First-principles data

We ran DFT-r2SCAN on C substituting for O near the a-HfO2/a-InGaZn4O7 interface (in the amorphous HfO2, 0.2 Å away from interface 1) (remark: one site in one model; one charge is only metastable; includes a wider rearrangement of the stack; the same calculation in HSE06 missed its lab check) and found that its E(0/-2) − E_V, with E_V of amorphous InGaZn4O7 is 2.34 eV.
When C on O's site near the interface of amorphous Al2O3 on amorphous InGaZn4O7 (0.3 Å into the amorphous Al2O3 from interface 1) is calculated with HISS (remark: one site in one model; one charge is only metastable; the same calculation in HSE06 missed its lab check), the E(0/-1) − E_V, with E_V of amorphous InGaZn4O7 is 3.64 eV.